LaRh2PtB (P4/mmm) by optB88-vdW -> mean atomic volume 16.2 Å³ per atom
SrCaCdAsSb (Cmc2_1), [100] axis strained uniaxially by +1% by DFT (PBEsol) -> E(ε) − E(0) 0.653 meV per atom, applied uniaxial stress (σ > 0 for tension) 0.736 GPa
ScNb2Mn3 (P4/mmm), under an applied pressure of 4 GPa by r2SCAN meta-GGA (remark: doubtful: the cells may be in different spin or electronic states, so their differences needn't come from the stated change) -> mean atomic volume 16.4 Å³ per atom
NiPt (C2/m) by DFT (PBEsol) -> mean atomic volume 13.0 Å³ per atom